Q: What does rVV10 give for CdPb2I6 (C2/m, #12) (remark: without LO-TO splitting)?
A: The highest phonon wavenumber at q = 0 (without LO–TO splitting) is 114 cm⁻¹.

Task: estimate the PBEsol+DMFT result for Ti3C2 (R3m).
Answer: highest long-lived on-site d-electron moment in the paramagnetic (PM) phase 0.111 μB, max. d-shell μ_inst 1.550 μB and quasiparticle mass enhancement 1.115

Task: estimate the r2SCAN result for Pd7Al (Fm-3m, #225).
Answer: room-temperature resistivity 18 uOhm cm

Q: What does GAM give for Pb4S7O (P1, #1)?
A: The density of states within about 0.4 eV of the Fermi energy is 0.393 states/eV per atom.

Task: estimate the PET-OMAD-S (machine-learned potential) result for Cd3S2Se (Immm, #71).
Answer: enthalpy of formation -0.5 eV/atom

Task: estimate the PET-OMat-S (machine-learned potential) result for MnFe2 (Cmcm, #63).
Answer: Voigt–Reuss–Hill shear modulus 134.1 GPa, VRH Young's modulus 331.3 GPa, Poisson's ratio from the Hill-averaged bulk and shear moduli 0.235, longitudinal wave velocity of the polycrystalline aggregate 6.559 km s⁻¹, shear sound speed (polycrystalline) 3.860 km s⁻¹ and θ_D^el 586.4 K

Task: estimate the LDA result for MoNi6Zn (P4/mmm, #123) (at the lattice parameters of MoPd6Zn).
Answer: calculated band gap 0.0 eV

Task: estimate the PBEsol result for HfPbSi2O8 (I-4m2).
Answer: elastic stiffness coefficient c13 134.4 GPa, elastic stiffness coefficient c33 422.8 GPa, elastic stiffness coefficient c44 83.37 GPa, Poisson's ratio from the Hill-averaged bulk and shear moduli 0.308, longitudinal wave velocity of the polycrystalline aggregate 6.543 km s⁻¹ and shear sound speed (polycrystalline) 3.446 km s⁻¹

Task: estimate the GW (G0W0@HSE06) result for 4H-germanium (uniaxial strain ∥ [11-20]: -0.8%).
Answer: calculated lowest direct band-gap energy E_dir 0.804 eV

Q: What does MACE-MPA-0 (machine-learned potential) give for Zr2Nb2CB3 (Cmmm, #65)?
A: The enthalpy of formation is -0.6 eV/atom.

Task: estimate the r2SCAN result for NbTiMo4 (Cmm2, #35).
Answer: room-temperature resistivity 14 uOhm cm

Q: What does r2SCAN give for La2CuPS5 (Ima2, #46)?
A: The enthalpy of formation is -1.5 eV/atom.

Q: What does HSE06 give for BaAuO2 (C2/m, #12)?
A: The calculated lowest direct band-gap energy E_dir is 2.931 eV.

Q: What does PBEsol give for Pd5PtAg2 (P2/m, #10) (remark: without LO-TO splitting)?
A: The highest phonon wavenumber at q = 0 (without LO–TO splitting) is 224 cm⁻¹.

Q: What does PBEsol give for SrZn2GaGe (Fmm2) (remark: doubtful: it relaxed to a cell whose proportions differ from the given one's by over 8%)?
A: The calculated band gap is 0.0 eV.

Q: What does r2SCAN give for Sc4S3O3 (C2, #5) (at the lattice parameters of Ti4S3O3)?
A: The calculated band gap is 1.9 eV.

Q: What does r2SCAN give for Mg3Al (Pm-3m)?
A: The enthalpy of formation is 0.0 eV/atom.

Q: What does r2SCAN give for MgHg4S3Te2 (I-4m2, #119)?
A: The lowest zone-centre optic mode frequency (negative when imaginary) is 18.16 cm⁻¹.

Q: What does PET-MAD-S 1.6 (machine-learned potential) give for Li2LaPd2 (Fmmm, #69)?
A: The highest zone-center phonon frequency of the computed cell is 407.3 cm⁻¹.

Task: estimate the HSE06 result for Nb2Co3Ni3 (C222, #21).
Answer: calculated band gap 0.0 eV

Q: What does HSE06 give for MgZn4Se3Te2 (Cm) (-2% biaxial strain in the (001) plane)?
A: The calculated band gap is 2.2 eV.

Q: What does LDA give for TiMnRhGe (F-43m, #216)?
A: The enthalpy of formation is -0.6 eV/atom.

Q: What does r2SCAN give for ScIn2BN4 (C2/m, #12)?
A: The enthalpy of formation is 0.0 eV/atom.

Task: estimate the PBEsol result for Nb2Fe (P-3m1, #164) (under 2.5 GPa).
Answer: lowest zone-centre optic mode frequency (negative when imaginary) 175.0 cm⁻¹

Task: estimate the LDA result for YScCu (P4/nmm).
Answer: calculated band gap 0.0 eV

Task: estimate the HSE06 result for AgYZn4 (P6/mmm) (remark: without LO-TO splitting).
Answer: highest phonon wavenumber at q = 0 (without LO–TO splitting) 193 cm⁻¹

Task: estimate the r2SCAN result for WRu4Al3 (I4/mmm, #139) (uniaxial strain ∥ [100]: -2.25%) (remark: without LO-TO splitting).
Answer: highest phonon wavenumber at q = 0 (without LO–TO splitting) 375 cm⁻¹

Task: estimate the rVV10 result for aluminium monosulfide (P63/mmc, #194) (under 6 GPa).
Answer: lowest zone-centre optic mode frequency (negative when imaginary) 55.59 cm⁻¹

Task: estimate the r2SCAN result for Zr2TaNb5O12 (P1, #1) (remark: doubtful).
Answer: CBM effective mass 2.37 m0

Task: estimate the r2SCAN result for sodium lanthanum disulfide (R-3m, #166).
Answer: V/N 26 Å3/atom

Task: estimate the HSE06 result for K6O2Se (P-31m, #162).
Answer: enthalpy of formation -1.0 eV/atom

Task: estimate the PBEsol+D3(BJ) result for BiIn2SbTe6 (Pm) (-3% biaxial strain in the (001) plane).
Answer: density of states within about 0.2 eV of the Fermi energy 0.119 states/eV per atom